Simulation summary

ordered Sn0.5Ge0.5C7 (P-4m2) was studied in PBEsol, where its cell volume per atom equals 7.6 Å³/atom.
Within PBE, Sc3Zn2InO8 (Cm) (+0.5% biaxial strain in the (010) plane) is found to have a cell volume per atom of 12.9 Å³/atom.